Formula & Case & Functional & Remark & net growth per cycle of iridium at a deposition temperature of 300 °C [atoms/nm²] \\
\hline
Ir thermal ALD on Ir(111) with Ir(acac)(CO)2 as the precursor and N2H4 as the co-reactant & doses: 10 Pa for 2 s then 100 Pa for 10 s, with 5 s purges, acac: acetylacetonate & a mean-field microkinetic model on r2SCAN+rVV10//rev-vdW-DF2 (worse than guessing on published processes) & this model missed its lab check; the model has no sink for the precursor's carbon, so any that stays limits growth; self-limited growth & 2.9 \\